formula & symmetry & case & functional & remark & result \\
\hline
alpha-quartz silica & - & Zr$_{Si}$-Sn$_{Si}$ pair, charge +1, spin 1/2, about C1 symmetry, nucleus: Si with 4 O at 1.61 to 1.62 Å, 4.73 Å from the atom with the most spin & r2SCAN on HSE06 geometries & - & Voronoi atomic spin population ρ 0.000 electrons \\
hafnium silicate & I4$_{1}$/amd & v$_{Si}$, charge +2, spin 2, about Cs symmetry, nucleus: Si with 5 O at 1.65 to 1.86 Å, part of the defect, 3.28 Å from the atom with the most spin & r2SCAN on HSE06 geometries & a lower, rearranged state exists; the state is in doubt & Voronoi atomic spin population ρ -0.026 electrons \\
α-alumina & - & Si$_{Al}$-Si$_{Al}$ pair, charge -1, spin 1/2, about C3 symmetry, nucleus: Si with 3 O at 1.79 Å and 1 Si at 2.15 Å, part of the defect and with the most spin & HSE06 & this charge is never the stable one & Voronoi atomic spin population ρ 0.507 electrons; s-projected spin magnetization within the atom's PAW sphere 0.141 electrons; p-orbital spin population in the atom's PAW sphere 0.156 electrons; integrated d spin density inside the atomic PAW sphere 0.019 electrons \\
silicon & - & Se$_{Si}$-Ga$_{Si}$ pair, charge 0, spin 1/2, about C3v symmetry, nucleus: Se with 3 Si at 2.49 Å and 1 Ga at 2.63 Å, part of the defect, 2.49 Å from the atom with the most spin & PBEsol on HSE06 geometries & probably depends on the cell's size & Voronoi atomic spin population ρ 0.039 electrons \\
monoclinic HfO2 & P21/c & Sn on Hf's site next to interstitial Cu, charge 0, spin 1/2, about C1 symmetry, nucleus: Sn with 5 O at 2.03 to 2.21 Å and 1 Cu at 2.45 Å, part of the defect and with the most spin & DD-PBE0 on HSE06 geometries & this charge is never the stable one & Voronoi atomic spin population ρ 0.348 electrons \\
wurtzite AlN & P63mc & Ni on Al's site, charge +1, spin 1, about C3v symmetry, nucleus: Ni with 4 N at 1.89 to 1.93 Å, part of the defect and with the most spin & HSE06 & may be spin-contaminated & Voronoi atomic spin population ρ 1.649 electrons; s-projected spin magnetization within the atom's PAW sphere 0.006 electrons; p-orbital spin population in the atom's PAW sphere 0.040 electrons; integrated d spin density inside the atomic PAW sphere 1.533 electrons \\
zirconium silicate & I4$_{1}$/amd & H$_{i}$-Al$_{Si}$ pair, charge -1, spin 1/2, about C1 symmetry, nucleus: O with 1 Si at 1.61 Å and 2 Zr at 2.17 to 2.19 Å, 2.17 Å from the atom with the most spin & r2SCAN on HSE06 geometries & this charge is never the stable one & Voronoi atomic spin population ρ 0.035 electrons \\
hexagonal lanthanum oxide & - & H$_{i}$-Zr$_{La}$ pair, charge +1, spin 1/2, about C1 symmetry, nucleus: La with 7 O at 2.33 to 2.94 Å and 1 H at 2.71 Å, 2.71 Å from the atom with the most spin & PBEsol on HSE06 geometries & this charge is never the stable one & Voronoi atomic spin population ρ 0.041 electrons \\
germanium & - & W$_{Ge}$, at the measured lattice, charge -1, spin 1/2, about D2d symmetry, nucleus: Ge with 4 Ge at 2.44 to 2.46 Å, 4.01 Å from the atom with the most spin, mean of 8 alike & HSE06 & - & Voronoi atomic spin population ρ 0.002 electrons; p-orbital spin population in the atom's PAW sphere 0.001 electrons \\
gallium arsenide & - & v$_{As}$-Sn$_{Ga}$ pair, charge +1, spin 1/2, about Cs symmetry, nucleus: Ga with 4 As at 2.45 to 2.46 Å, 7.85 Å from the atom with the most spin & r2SCAN on HSE06 geometries & this charge is never the stable one & Voronoi atomic spin population ρ 0.026 electrons \\
4H-silicon carbide & - & O$_{i}$-Sc$_{Si}$ pair, 4H polytype, charge +1, spin 1, on the quasi-cubic site of Si, about C1 symmetry, nucleus: Si with 1 O at 1.68 Å and 3 C at 1.84 to 1.86 Å, 2.63 Å from the atom with the most spin & PBEsol on HSE06 geometries & the ground state is unsure & Voronoi atomic spin population ρ 0.013 electrons \\
indium phosphide & - & P$_{In}$, charge +1, spin 1/2, about C3v symmetry, nucleus: P with 1 P at 2.28 Å and 3 In at 2.62 to 2.66 Å, 3.98 Å from the atom with the most spin, mean of 3 alike & r2SCAN on HSE06 geometries & its structure isn't quite that of the measured centre & Voronoi atomic spin population ρ 0.075 electrons \\
MgO & Fm-3m & Cr on Mg's site, charge 0, spin 2, about D4h symmetry, nucleus: Cr with 6 O at 2.07 to 2.20 Å, part of the defect and with the most spin & r2SCAN on HSE06 geometries & - & Voronoi atomic spin population ρ 3.638 electrons \\
rutile tin dioxide & P4$_{2}$/mnm & Zn$_{Sn}$-Nb$_{Sn}$ pair, charge +1, spin 1, about C1 symmetry, nucleus: Sn with 6 O at 2.02 to 2.20 Å, 4.93 Å from the atom with the most spin & r2SCAN on HSE06 geometries & - & Voronoi atomic spin population ρ -0.007 electrons \\
gallium nitride & - & Mn$_{Ga}$-F$_{N}$ pair, charge +2, spin 2, about Cs symmetry, nucleus: Mn with 3 N at 1.90 to 1.92 Å and 1 F at 2.29 Å, part of the defect and with the most spin & DD-PBE0 on HSE06 geometries & - & Voronoi atomic spin population ρ 3.820 electrons \\
tetragonal SrTiO3 & I4/mcm & Tc on Ti's site, charge -1, spin 1, about C2h symmetry, nucleus: Tc with 6 O at 1.98 to 2.02 Å, part of the defect and with the most spin & DD-PBE0 on HSE06 geometries & some of the distortion may be the host's own & Voronoi atomic spin population ρ 1.683 electrons \\
baddeleyite (zirconia) & - & F$_{O}$-F$_{O}$ pair, charge +1, spin 1/2, on the O site with 3 Zr at a mean 2.09 Å and the O site with 3 Zr at a mean 2.09 Å, about C1 symmetry, nucleus: Zr with 7 O at 2.07 to 2.27 Å, 3.28 Å from the atom with the most spin & PBEsol on HSE06 geometries & - & Voronoi atomic spin population ρ 0.117 electrons \\
zinc-blende GaP & F-43m & Ru on Ga's site, charge -1, spin 1, about C3v symmetry, nucleus: Ga with 4 P at 2.37 to 2.38 Å, 3.73 Å from the atom with the most spin, mean of 3 alike & PBEsol on HSE06 geometries & the ground state is unsure & Voronoi atomic spin population ρ 0.004 electrons \\
h-boron nitride & - & Si$_{B}$-Si$_{B}$ pair, at the measured lattice, charge +1, spin 1/2, about C1 symmetry, nucleus: Si with 4 N at 1.65 to 1.93 Å, part of the defect, 2.81 Å from the atom with the most spin & PBEsol on HSE06 geometries & - & Voronoi atomic spin population ρ 0.006 electrons \\
ordered Hf$_{0.5}$Zr$_{0.5}$O$_{2}$ & Pc & Y$_{Hf}$-F$_{O}$ pair, polar orthorhombic phase, Hf and Zr in alternate (001) planes, charge -1, spin 1/2, on the O site with 1 Hf and 2 Zr at a mean 2.11 Å, about C1 symmetry, nucleus: Zr with 6 O at 2.11 to 2.39 Å and 1 F at 2.18 Å, with the most spin & HSE06 & this charge is never the stable one & Voronoi atomic spin population ρ 0.440 electrons; s-projected spin magnetization within the atom's PAW sphere 0.036 electrons; p-orbital spin population in the atom's PAW sphere -0.001 electrons; integrated d spin density inside the atomic PAW sphere 0.331 electrons; f-orbital spin population in the atom's PAW sphere 0.001 electrons \\
disilicon dinitride oxide & Cmc2$_{1}$ & Sc$_{Si}$, charge +1, spin 1, about C1 symmetry, nucleus: Si with 1 O at 1.61 Å and 3 N at 1.70 to 1.73 Å, 3.36 Å from the atom with the most spin & DD-PBE0 on HSE06 geometries & - & Voronoi atomic spin population ρ -0.003 electrons \\
cubic yttrium oxide & Ia$\bar{3}$ & Cu$_{Y}$, charge +1, spin 1/2, on the Y site with 6 O at a mean 2.28 Å, about C1 symmetry, nucleus: Cu with 4 O at 1.86 to 1.91 Å, part of the defect, 3.23 Å from the atom with the most spin & PBEsol on HSE06 geometries & - & Voronoi atomic spin population ρ 0.011 electrons \\
β-silicon nitride & P6$_{3}$/m & vanadium substitutional on Si, charge -2, spin 3/2, about Cs symmetry, nucleus: Si with 4 N at 1.64 to 1.77 Å, 2.98 Å from the atom with the most spin & DD-PBE0 on HSE06 geometries & - & Voronoi atomic spin population ρ 0.006 electrons \\